(0001)-cut slab of B4 (wurtzite, P63mc) GaN with 6 cationic layers and vacuum on both sides, 2×2 cell, with 3 × (OH⁻ added on the positive face and H⁺ added on the negative face) per 35 Å² cell / r2SCAN+rVV10 (remark: not checked against measurements) / mean bond distance from N to its 3 nearest-neighbor cations at the surface the polarization points away from: 1.88 Å / mean atoms-in-molecules (AIM) charge per N atom bonded to 3 cations at the negative (P−) polar face: -1.60 e / average cation–NH bond length for 3-fold coordinated NH on the negative polar surface: 1.96 Å / mean Bader charge of μ_3-NH on the face at the negative end of the polarization: -1.10 e